Computed values

| formula | functional | shortest distance across [Å] | interface dipole [eV] |
|---|---|---|---|
| TaN (10-10) [P-6m2] on a Cs$_2$TeCl$_6$ (100) substrate | r2SCAN+rVV10 | 3.13 | 0.41 |
| Pmmn TaNi3(001) on R-3c RhF3(0001) | r2SCAN+rVV10 | 1.96 | -1.80 |
| PtSi (011) on a MgAl$_2$Se$_4$ (0001) substrate | r2SCAN+rVV10 | 2.89 | 0.92 |
| Nb$_2$AlC (0001) on an InSe (0001) [P6$_3$/mmc] substrate | r2SCAN+rVV10 | 2.53 | -0.24 |
| Cu (110) on a MgNb$_2$O$_6$ (010) substrate | r2SCAN+rVV10 | 1.93 | 0.12 |
| Im-3m Nb(110) on Pbca PdSe2(001) | r2SCAN+rVV10 | 2.56 | -0.16 |
| I4/mmm TiGa3(001) on P-3m1 Sm2O2S(01-11) | r2SCAN+rVV10 | 1.93 | 1.45 |
| Zr$_2$Ni (101) on a PbS (100) substrate | r2SCAN+rVV10 | 2.26 | -0.55 |